Computed values

Formula; Space group; System; Functional; Work function Φ [eV]
ScBeSi; P63/mmc; (10-13) surface; r2SCAN+rVV10; 3.97
HfZrOsPdSb2; Pmm2; (100) surface; r2SCAN meta-GGA; 4.02
IrBeB3; Pmn21; (010) surface; DFT (PBEsol); 4.59
MgCu2-type Pd2Ba(311) surface; -; -; r2SCAN meta-GGA; 2.79
Cs-Pt compound Cs8Pt; No. 87; (110) surface; r2SCAN meta-GGA; 1.89
ZnNiMg2GeSi(010) surface; No. 25; ISPIN = 1; r2SCAN meta-GGA; 3.82
Sc2Zr2O (scandium zirconium oxide); No. 227; (110) surface; r2SCAN+rVV10; 3.25
W-Re compound WRe; No. 129; (212) surface; r2SCAN meta-GGA; 4.56
Y4Ni3ZrO14 (yttrium nickel zirconium oxide); No. 166; (11-20) surface, ISPIN = 1; r2SCAN+U; 4.82
Zr-Nb compound ZrNb6; No. 148; (13-41) surface; r2SCAN meta-GGA; 3.51
Zn5O4S(0001) surface; No. 194; -; r2SCAN meta-GGA; 5.31
Zr-Al compound Zr5Al4; No. 193; (30-34) surface; r2SCAN meta-GGA; 3.95
Ru5Si3; P4/mmm; (104) surface; r2SCAN meta-GGA; 5.09
Pt-Ag-Cd compound Pt2AgCd; No. 139; (110) surface; r2SCAN meta-GGA; 4.67
Pd19Pt2Au6O30; C2/m; (100) surface; r2SCAN meta-GGA; 5.88
KBa3O2; Pmmn; (001) surface; r2SCAN meta-GGA; 2.20
Ta3N (tantalum nitride); No. 167; (11-23) surface; r2SCAN meta-GGA; 4.47
Tc5Si3 (technetium silicide); No. 123; (103) surface; r2SCAN meta-GGA; 4.74
Zr-W-Co compound ZrWCo; No. 74; (103) surface; r2SCAN meta-GGA; 4.16
Ru2ZrGe (ruthenium zirconium germanide); No. 225; (110) surface; r2SCAN+rVV10; 4.13
CsK2P; Fm-3m; (100) surface; r2SCAN+rVV10; 1.88
GeIrSe(001) surface; No. 14; -; r2SCAN+rVV10; 5.18
LaNiP (lanthanum nickel phosphide); No. 194; (11-24) surface, ISPIN = 1; r2SCAN meta-GGA; 3.04
TiNb4Al; P4/mmm; (103) surface; DFT-LDA; 4.69
PdYGeSi(001) surface; No. 63; -; r2SCAN+rVV10; 4.13
Ba2IrB (barium iridium boride); No. 63; (010) surface; r2SCAN+rVV10; 2.40
Ca8FeGe (calcium iron germanide); No. 129; (109) surface; r2SCAN meta-GGA; 3.14
Lu3GaN (lutetium gallium nitride); No. 221; (210) surface; r2SCAN meta-GGA; 3.41
Ti2Ag5B2 (titanium silver boride); No. 59; (001) surface; r2SCAN meta-GGA; 4.10
Cs-Au compound Cs2Au3; No. 71; (011) surface; r2SCAN+rVV10; 1.71
V3N (vanadium nitride); No. 20; (041) surface; r2SCAN meta-GGA; 3.56
Mo-Pt compound Mo2Pt; No. 63; (001) surface; r2SCAN meta-GGA; 4.66